When Pd2HfSb [P63/mmc, no. 194] is calculated with r2SCAN, the electrons per atom (filled shells, Sb 5p) is 3.6 and the band centre from the Fermi level (filled shells, Sb 5p) is -4.07 eV.

We ran r2SCAN on BaMg2Au2 [I4/mmm, no. 139] and found that its shear modulus is 18.7 GPa, its Young's modulus is 49.7 GPa, its Poisson ratio is 0.33, its density is 7.63 g/cm³, its hydrostatic bulk modulus is 48.3 GPa and its universal anisotropy index is 0.21.

We ran r2SCAN on V2MnRu5 [I4/mmm, no. 139] and found that its mean Bader charge (V) is 1.12 e, its mean Bader charge (Mn) is 0.48 e and its mean Bader charge (Ru) is -0.54 e.

We ran r2SCAN on Sc2Ti4Ga3C3 [C2/c, no. 15] and found that its mean Bader basin volume (Sc) is 11.1 Å³, its mean Bader basin volume (Ti) is 9.7 Å³, its mean Bader basin volume (Ga) is 23.0 Å³ and its mean Bader basin volume (C) is 14.1 Å³.

When ordered ZrGa0.75Al0.25 [Pmm2, no. 25] is calculated with r2SCAN, the mean Bader basin volume (Zr) is 16.8 Å³, the mean Bader basin volume (Ga) is 23.1 Å³ and the mean Bader basin volume (Al) is 18.8 Å³.

When TaMoS4 [Pm, no. 6] is calculated with r2SCAN+rVV10, the energy above hull is 8 meV/atom, the cohesive energy is 5.53 eV/atom, the density is 5.99 g/cm³ and the formation energy with spin-orbit coupling is -1.090 eV/atom.

When SrIrGa5 [P4/mmm, no. 123] is calculated with r2SCAN, the colour CIELAB (L*) is 82, the colour CIELAB (a*) is 0.00, the colour CIELAB (b*) is 4 and the colour CIELAB (C*) is 4.

When U4Re7Si6 [Im-3m, no. 229] is calculated with r2SCAN, the unscreened plasma energy of free electrons is 2.33 eV, the lowest plasmon is 19.27 eV, the sunlight absorbed by an opaque piece is 42 %, the daylight through a 10 nm film is 14 % and the mean interband ε2 from 800 to 2500 nm is 37.

When ordered Sc0.25Ga0.75N [Cm, no. 8] is calculated with r2SCAN, the distance to the next valence band is 0.00 eV.

When Ca3Pd4Ga2 [C2/m, no. 12] is calculated with r2SCAN, the width of hyperbolic range is 0.00 eV and the mean interband ε2 from 800 to 2500 nm is 31.

When OsSi4As4 [P1, no. 1] is calculated with r2SCAN shifted to the HSE06 gap, the refractive index at long wavelengths is 3.60, the electronic permittivity is 13.0, the refractive index at 589 nm is 4.12, the birefringence at long wavelengths is 0.127, the birefringence at 589 nm is 0.215 and the onset of direct absorption at 1 per μm is 2.40 eV.

We ran r2SCAN on Zr4Zn2N [Fd-3m, no. 227] and found that its computed band gap is 0.0 eV.